When an N atom (in C12H33HfN4; bonded to H, 2 C and Hf; donating an H bond to O) of reacted Hf(NEtMe)4 (turned into C12H33HfN4 (with H from the slab, on O)) on a-SiO2 (4.1 OH/nm²) (surface coverage 0.69 nm⁻²) is calculated with PBEsol ΔSCF on r²SCAN+rVV10 geometries (remark: its lab check passed, but had no case like this; one small patch, and a learned potential made the glass; the surface is metastable, as it has a lower form; other products may be lower), the EB(N 1s) (adsorbate-free surface E_vac = 0, calibrated to one experimental line) is 404.71 eV.

When a surface N atom (bonded to 2 H and Si, and to Al of the adsorbate; donating an H bond to N; level with the adsorbate-free surface's top heavy atom; one of 2 alike) beside the adsorbed product of the step N-AlMeCl* + NH3 → N-AlCl(NH2)* + CH4 (earlier: AlMe2Cl monomer binds at N-H and loses Me as CH4) on (0001)-oriented β-Si3N4 with surface concentrations of 6.0 × 10¹⁴ NH2/cm² and 6.0 × 10¹⁴ NH/cm² (surface coverage 0.67 nm⁻²) is calculated with HSE06 ΔSCF on r²SCAN+rVV10 geometries (remark: its lab check passed, but had no case like this; the product may have lower forms), the EB(N 1s) (adsorbate-free surface E_vac = 0, calibrated to one experimental line) is 402.71 eV and the binding energy offset of the nitrogen 1s photoemission peak from the substrate's own peak is 2.28 eV.

We ran RPBE ΔSCF on r²SCAN+rVV10 geometries on an N atom (bonded to H, 2 C and Zr) of intact adsorbed Zr(NMe2)4 on H-covered Ru(0001) (θ = 1 ML, fcc sites) (surface coverage 0.99 nm⁻²) (remark: its lab check passed, but had no case like this; partly dissociated, with a bond stretched by over 18%; a bond of the surface opens) and found that its N 1s binding energy (referenced to the Fermi level, calibrated to one measured line) is 399.22 eV.

When an N atom (in C8H25HfN4; bonded to 2 C and Hf, and to Hf of the surface) of reacted Hf(NMe2)4 (turned into C8H25HfN4 (with H from the slab, on Hf and O)) on amorphous HfO2 with 6.7 OH per nm² (coverage 0.84 per nm²) is calculated with HSE06 ΔSCF on r²SCAN+rVV10 geometries (remark: its lab check passed, but had no case like this; one small patch, and a learned potential made the glass; other products may be lower), the EB(N 1s) (adsorbate-free surface E_vac = 0, calibrated to one experimental line) is 402.55 eV.

When an N atom (in C12H31N4W; bonded to C and W; one of 2 alike) of reacted W(NtBu)2(NMe2)2 (turned into C12H31N4W (with H from the slab, on O)) on a-Al2O3 (7.2 OH/nm²) (surface coverage 0.45 nm⁻²) is calculated with r²SCAN ΔSCF on r²SCAN+rVV10 geometries (remark: its lab check passed, but had no case like this; one small patch, and a learned potential made the glass; the surface is metastable, as it has a lower form; other products may be lower), the EB(N 1s) (adsorbate-free surface E_vac = 0, calibrated to one experimental line) is 402.60 eV.

We ran PBEsol ΔSCF on r²SCAN+rVV10 geometries on an N atom (bonded to 2 C and Si, and to Si of the surface) of intact adsorbed SiH3(NEt2) on adsorbate-free Si(100) with buckled Si-Si dimers in a p(2×2) arrangement (surface coverage 0.85 nm⁻²) (remark: its lab check passed, but had no case like this; at best metastable, as a reacted form is lower) and found that its EB(N 1s) (adsorbate-free surface E_vac = 0, calibrated to one experimental line) is 404.94 eV.

We ran HSE06 ΔSCF on r²SCAN+rVV10 geometries on a surface N atom (bonded to H and 3 Al; level with the adsorbate-free surface's top heavy atom) beside reacted H2 (split into H (on N) and H (on Al)) on AlN(10-10) (clean surface) (surface coverage 1.08 nm⁻²) (remark: its lab check passed, but had no case like this; other products may be lower) and found that its EB(N 1s) (adsorbate-free surface E_vac = 0, calibrated to one experimental line) is 402.71 eV and its binding energy offset of the nitrogen 1s photoemission peak from the substrate's own peak is 1.59 eV.

We ran PBEsol ΔSCF on r²SCAN+rVV10 geometries on an N atom (in C2H6N; bonded to 2 C, and to 2 Mo of the surface; one of 2 alike) of reacted Sn(NMe2)4 (split into C4H12N2Sn (on Mo) and 2 × C2H6N (on Mo)) on bare Mo(110) surface (surface coverage 0.89 nm⁻²) (remark: its lab check passed, but had no case like this; other products may be lower) and found that its N 1s binding energy (referenced to the Fermi level, calibrated to one measured line) is 398.61 eV.